Calculated properties

Within HSE06 on r2SCAN geometries, a Ga atom (neighbours O at 1.82, 1.87, 1.94, 1.95 and 2.05 Å; nearest metal Ga at 2.85 Å; 3.02 Å from the defect) at an O vacancy (charge +2; the missing O was bonded to 3 Ga; nearest metals Ga at 2.6 Å, Ga at 2.7 Å, Ga at 2.8 Å, Ga at 3.0 Å and Ga at 3.4 Å) in amorphous Ga-Zn oxide (Ga:Zn = 5:1) (remark: such values missed their lab check; a learned potential made the glass; the sign means little, as η is near 1) is found to have a quadrupole coupling C_Q of ⁷¹Ga of -14.6 MHz and a field-gradient asymmetry η of 0.91.
Within HSE06 on r2SCAN geometries, a Ga atom (bonded to 4 O; 3.96 Å from the defect) at an O vacancy (charge 0; the missing O was bonded to 3 Ga; nearest metals Ga at 1.9 Å, Ga at 2.2 Å, Ga at 2.4 Å, Ga at 2.6 Å and Ga at 3.9 Å) in amorphous In-Ga oxide (In:Ga = 1:5) (remark: such values missed their lab check; a learned potential made the glass) is found to have a quadrupole coupling C_Q of ⁷¹Ga of 33.4 MHz.